monoclinic HfO2 (P21/c), interstitial Ru, charge +2, spin 1, about Ci symmetry, nucleus: Hf with 7 O at 2.04 to 2.21 Å, 2.97 Å from the atom with the most spin, mean of 2 alike | HSE (remark: hardly checked against measurements for such a metal; the ground state is unsure; the isotropic part lacks core polarization) | isotropic hyperfine coupling constant of ¹⁷⁷Hf 3.08 MHz | axial hyperfine constant b of hafnium-177 with A∥ = a + 2b -0.16 MHz